Calculations on Ba2La2Si4O13 (P-1) with r2SCAN yield a splitting of the top two valence bands of 0.03 eV. With r2SCAN, we obtain for KCeVO5 (C2/c) a splitting of the top two valence bands of 0.40 eV. Calculations on Mg(IO$_3$)$_2$·4H$_2$O (P2$_1$/c) with r2SCAN+rVV10 yield a splitting of the top two valence bands of 0.00 eV. With r2SCAN+rVV10, we obtain for C$_{14}$H$_{17}$N$_3$ (P-1) a splitting of the top two valence bands of 0.04 eV.